First-principles data

Calculations on a (11-20) slab of MgHg$_{2}$Zn$_{2}$Te$_{5}$ (R3m) (8.9 Å film) with HISS yield a calculated minimum direct band gap of 2.302 eV.

With GGA-PBEsol, we obtain for a neutral C interstitial in Au10Zn2Bi (P-1) (26-atom cell, from the pure elements) a formation energy of 3.30 eV.